Task: estimate the DFT (r2SCAN) result for Y7Cu3 [No. 186].
Answer: resistivity times mean free path along worst axis 47.6 ×10⁻¹⁶ Ω m² and spin polarisation of current -15 %